beta-HgS (F-43m): theory against experiment

C12
- calculated, r2SCAN: 53.19 GPa
- calculated, SevenNet-0 (machine-learned potential): 42.07 GPa
- calculated, BLYP: 35.83 GPa
- calculated, PET-MAD-S 1.6+D3(BJ) (machine-learned potential): 53.27 GPa
- calculated, LDA: 61.28 GPa
- calculated, r²SCAN+rVV10: 57.02 GPa
- calculated, revPBE: 39.57 GPa
- calculated, PET-MAD-S 1.6 (machine-learned potential): 50.05 GPa
- calculated, PBEsol: 54.69 GPa
- calculated, PBE: 45.31 GPa
- calculated, MACE-MPA-0 (machine-learned potential): 43.43 GPa
- calculated, PW91: 45.41 GPa
- calculated, PBEsol+D3(BJ): 61.15 GPa
- calculated, LAK: 47.63 GPa
- expt.: 62.2 GPa (β, 300 K)

Melting point
- calculated, r2SCAN: 787.7 K
- expt.: 820 °C, or 1093 K (β (black))
- expt.: 1098 K (black)
- expt.: 850 °C, or 1123 K (black, cubic)

Cohesive energy
- calculated, r2SCAN: 1.92 eV/atom
- calculated, PBE: 1.77 eV/atom
- calculated, r²SCAN+rVV10: 2.11 eV/atom
- expt.: 95 kcal/mol, or 2.06 eV per atom (four-coordinate structure)

Electron mass
- calculated, HSE06 + spin-orbit coupling: 0.053 m_e
- expt.: 0.045 m_e (sphalerite)
- expt.: 0.028 m_e (β)
- expt.: 0.05 m_e (zinc blende)